a-InGaZnO4 (low density, 5.53 g/cc), O atom (bonded to 1 In and 2 Ga at 1.82 to 2.15 Å), pristine, quenched model 6
functional: r2SCAN
remark: such values missed their lab check; a learned potential made the glass
¹⁷O NMR quadrupolar coupling parameter C_Q: 5.50 MHz
quadrupolar asymmetry: 0.76

clean Ge(001)-2×1, reaction SiH4(g) → SiH3* + H* (dissociative adsorption; SiH3 goes to the Sn atom and H to the Ge atom) at neighbouring atoms of two dimers in one row (bare Ge and bare Sn), 2.56 nm² cell
functional: r²SCAN+rVV10
Si-Sn bond length of the newly formed bond in the product: 2.57 Å
H-Ge bond length of the newly formed bond in the product: 1.55 Å

α-quartz SiO2 (P3221), interstitial C, charge -2, atom: O with 1 C at 1.45 Å and 1 Si at 1.72 Å, part of the defect
functional: PBEsol ΔSCF on r²SCAN geometries
remark: such values missed their lab check
O 1s core-electron binding energy shift (ΔCEBE) relative to the pristine lattice: -3.98 eV

titanium disilicide (Fddd, #70), randomly distributed substitutional C on Si sites, 9% of Si sites, equivalent to 6.2 per 100 total lattice sites
functional: LDA on PBEsol geometries
N(EF): 0.38 states/(eV atom)

first transition state in the aqueous cleavage of the Si-O bond of Si(OH)-O at a corner of the prism Si6O9, on the edge between its two triangles, whose other corners bear H (a cluster model of SiO2) by water (helped by H3PO4), 3 further explicit waters, etchant at 1 mol/L, associative path; at this point: Si-O forms
functional: B3LYP-D4/C-PCM
silicon–oxygen separation along the bond to the leaving group: 1.632 Å
abs(ν_imag): 95 1/cm
length of the forming Si–O bond: 2.515 Å
angle between the forming bond and the leaving-group bond: 77 °

surface reaction N2H4(ads) → NH2NH(ads) + H(ads) on Cp-covered Ru(0001) (1.9 Cp nm⁻²), simulation cell of 1.59 nm² in the surface plane
functional: RPBE//rev-vdW-DF2
remark: the clean surface's cell may differ in width
ΔEa,app (covered − clean), with gas-phase reference states: 0.49 eV

aqueous cleavage of the Si-Si bond of SiH3-SiH3 (a cluster model of silicon) by F⁻ with NH4⁺, with 3 extra water molecules treated explicitly, 1 mol L⁻¹ preassembled etchant, via an associative pathway
functional: PBE0-D3(BJ)/SMD//B3LYP-D4
remark: this method missed its lab check
free energy of the product complex with respect to the isolated reactants at 25 °C: -18.8 kJ/mol

β-Si3N4(0001) with 6.0 F and 6.0 NH per nm², surface N atom (bonded to H and 2 Si; 1.3 Å below the surface's top heavy atom; one of 9 alike)
functional: r²SCAN ΔSCF on r²SCAN+rVV10 geometries
remark: its lab check passed, but had no case like this
N 1s CEBE (vs. vacuum, calibrated to one measured line): 403.27 eV
N 1s binding energy shift relative to the substrate peak: 0.56 eV
N 1s XPS shift due to initial-state effects, measured from the substrate's own peak: 0.10 eV
final-state (screening) contribution to the N 1s binding energy shift from the substrate line: 0.46 eV

gas-phase reaction AlCl2(NEt2) → AlCl(NEt2) + Cl
functional: PBE0-D3(BJ)
remark: not checked against measurements
enthalpy of bond dissociation at 298 K: 481.7 kJ/mol
ΔS of reaction at T = 298 K and p = 1 bar: 142 J/(mol K)

amorphous In-Ga-O with In:Ga = 1:1, O atom (bonded to 1 In and 2 Ga; 3.14 Å from the defect) at an O vacancy (charge +2; the missing O was bonded to 2 In and 1 Ga; nearest metals In at 2.1 Å, In at 2.7 Å, Ga at 3.0 Å, Ga at 3.1 Å and Ga at 3.2 Å)
functional: r2SCAN
remark: not checked against measurements; a learned potential made the glass; includes a lasting rearrangement of the glass; without the cell's charged background, about 0.2 eV higher per unit of positive charge; with the core hole its sign may differ
initial-state O 1s core-level binding energy shift relative to the O average in the defect-free film: -0.27 eV
initial-state O 1s core-level binding energy shift relative to the same atom in the defect-free structure: 0.21 eV

gas-phase dissociative ionization e⁻ + Sn(NHMe)(NEtMe) → Sn(NHMe) + NEtMe⁺ (rearranged) + 2 e⁻
functional: r²SCAN-D4//ωB97X-D3(BJ)
remark: not checked against measurements
Eth (thermochemical, 0 K): 7.80 eV

solid Ge3NH9 (SMILES [GeH3][N]([GeH3])[GeH3]), molecular solid in P-1, primitive cell of 2 formula units, assumed to pack like the corresponding silicon compound
functional: rev-vdW-DF2
remark: this method missed its lab check on differences between like compounds; melting and decomposition are ignored; this functional's sublimation energies depend on the pseudopotentials
log₁₀[p_vap(-125 °C)/Pa]: -2.3
log₁₀[p_vap(-75 °C)/Pa]: 2.1
log₁₀[p_vap(-25 °C)/Pa]: 4.6
log₁₀[p_vap(25 °C)/Pa]: 6.3
sublimation point at 1 Torr: 199 K

amorphous oxide with a metal composition of In:Ga:Zn = 5:1:6, H atom (neighbours Zn at 1.64 Å (which has 4 O), In at 1.85 Å (5 O), Zn at 2.09 Å (3 O); nearest O at 2.66 and 2.68 Å; H at 2.23 Å) at an O vacancy holding two H (charge 0; as two H on metals; the missing O was bonded to 1 In and 3 Zn; nearest metals Zn at 1.9 Å, Zn at 1.9 Å, In at 2.1 Å, Zn at 2.2 Å and In at 3.6 Å)
functional: r2SCAN
remark: such values missed their lab check, which had only other elements; a learned potential made the glass
²H quadrupole coupling constant C_Q: 0.072 MHz
quadrupolar asymmetry: 0.46

aqueous conversion of [TiCl2(H2O)4]²⁺ (octahedral, singlet) to [TiCl2(H2O)5]²⁺ (capped trigonal prismatic, singlet), water gained or lost referenced to the liquid
functional: ωB97M-V/SMD//B3LYP-D4 with 12 explicit outer waters and a learned potential's vibrations
remark: not checked against measurements; unsure by about 10 kJ/mol
ΔG⦵ at 25 °C: 15.0 kJ/mol

RuCp2 adsorbed on Al-terminated RuAl(100) precovered with 14.9 Al per nm², simulation cell of 1.61 nm² in the surface plane
functional: RPBE//rev-vdW-DF2
remark: the same calculation in rev-vdW-DF2 missed its lab check on clean surfaces; the layer is metastable
E_ads (negative if bound): 0.43 eV

isolated neutral Cu–Tc atom pair, lowest electronic state found, positive when Tc carries the partial positive charge
functional: scalar-relativistic r²SCAN
permanent dipole moment (PDM) at R = 1.3 Å: 2.98 D
permanent dipole moment (PDM) at R = 1.4 Å: 2.91 D
permanent dipole moment (PDM) at R = 1.5 Å: 1.44 D
permanent dipole moment (PDM) at R = 1.6 Å: 1.84 D
permanent dipole moment (PDM) at R = 1.8 Å: 1.50 D
permanent dipole moment (PDM) at R = 2 Å: 1.29 D